SrNbO3 [Pnma], (001) surface, 11.3 Å film; DFT-LDA; DOS near EF (about ±0.2 eV): 0.412 states/eV per atom
LaCo2SiP [I4mm]; HSE06 hybrid DFT; DOS near EF (about ±0.2 eV): 0.364 states/eV per atom; spin polarization near the Fermi level: -10.67 %; highest spin magnetic moment among all atomic sites: 1.069 μ_B
CaGa2Pt [Cmcm]; DFT (PBEsol); DOS near EF (about ±0.2 eV): 0.429 states/eV per atom
Ge2LaRu2 [I4/mmm], (100)-oriented surface, 8.5 Å slab; DFT (PBEsol); DOS near EF (about ±0.2 eV): 0.891 states/eV per atom
PtSi (platinum silicide) [I4/mcm], (110)-oriented surface, 11.6 Å slab; HSE06 hybrid DFT; DOS near EF (about ±0.2 eV): 0.198 states/eV per atom
Al3CuNi4 [P4/mmm], (110)-oriented surface, 6.1 Å slab; r2SCAN meta-GGA; DOS near EF (about ±0.2 eV): 0.534 states/eV per atom
FeNi, (110) film, thickness ≈ 10 Å, indexed as {110} in the underlying cubic cell, Co substituted for the outermost Fe; DFT (PBEsol); DOS near EF (about ±0.2 eV): 1.123 states/eV per atom; spin polarization near the Fermi level: -69.09 %; highest spin magnetic moment among all atomic sites: 2.614 μ_B
GeS2Sc3, (001) film, thickness ≈ 11 Å, indexed as {110} in the underlying cubic cell, Al substituted for the outermost Sc; r2SCAN meta-GGA; DOS near EF (about ±0.2 eV): 0.401 states/eV per atom
AgAu3Cu2 [P4/mmm]; BEEF-vdW; DOS near EF (about ±0.2 eV): 0.285 states/eV per atom
AlFe4Hf5 [P4/mmm]; DFT (PBEsol); DOS near EF (about ±0.2 eV): 0.575 states/eV per atom; polycrystalline shear modulus in the Voigt-Reuss-Hill approximation: 61.63 GPa; VRH-averaged elastic modulus E: 164.1 GPa; C11: 264.0 GPa; C12: 88.44 GPa; C13: 138.1 GPa
Cu8Pd [I4/mmm]; r2SCAN meta-GGA; DOS near EF (about ±0.2 eV): 0.285 states/eV per atom
TaNiB [Cmcm]; SG4; DOS near EF (about ±0.2 eV): 0.340 states/eV per atom
tetragonal Ba2CaO6Re, (100)-oriented surface, 8.8 Å slab; DFT (PBEsol); DOS near EF (about ±0.2 eV): 0.473 states/eV per atom
LaP2Sc [R-3m], (11-20)-oriented surface, 11.9 Å slab; WC; DOS near EF (about ±0.2 eV): 0.258 states/eV per atom
Sb3Ti5 [I4/mcm], (101)-oriented surface, 7.2 Å slab; MS-B86bl; DOS near EF (about ±0.2 eV): 0.971 states/eV per atom
Ba3Mg2Zn [P4/mmm], (101) surface, 11.7 Å film; vdW-DF2; DOS near EF (about ±0.2 eV): 1.054 states/eV per atom
GdPt2In, (10-10) film, about 8 Å thick, with Y for the outermost Gd; HSE06 hybrid DFT (remark: doubtful); DOS near EF (about ±0.2 eV): 0.426 states/eV per atom
NiAgZn4, (100) film, about 13 Å thick ({001} on the underlying tetragonal axes); r2SCAN-L; DOS near EF (about ±0.2 eV): 0.307 states/eV per atom
AuCu8Ni2, (001) film, ~11 Å thick, indexed on the ordered crystal's axes; HSE06 hybrid DFT; DOS near EF (about ±0.2 eV): 0.283 states/eV per atom
AuNi2PtSc4 [R-3m], (10-10)-oriented surface, 3.9 Å slab; HSE03; DOS near EF (about ±0.2 eV): 0.675 states/eV per atom
Al5Ir6Zr [Cmmm], (010)-oriented surface, 18.8 Å slab; r2SCAN meta-GGA; DOS near EF (about ±0.2 eV): 0.414 states/eV per atom
CHf2Zn, (10-10) film, approximately 8 Å thick, indexed in the ordered unit cell, with Pb on the outermost Zn sites; HSE06 hybrid DFT (remark: doubtful); DOS near EF (about ±0.2 eV): 0.313 states/eV per atom
AlCrCu [P4/nmm], (101)-oriented surface, 8.3 Å slab; WC; DOS near EF (about ±0.2 eV): 0.620 states/eV per atom
TiNb2Mo6 [P-1], (001) surface, 15.1 Å film; r2SCAN+SOC; DOS near EF (about ±0.2 eV): 0.762 states/eV per atom